Computed values

compound & symmetry & theory & electronic density of states near the Fermi level (within about 0.4 eV) [states/eV per atom] & spin polarisation of the electronic states near the Fermi level [%] & G$_{H}$ [GPa] & VRH Young's modulus [GPa] & largest local spin magnetic moment μ$_{spin}$ [Bohr magnetons] & Poisson's ratio from the Hill-averaged bulk and shear moduli \\
\hline
Al$_{5}$Co$_{6}$Nb & Cmmm & DFT (PBEsol) & 0.577 & 22.34 & 92.65 & 239.8 & 0.417 & 0.294 \\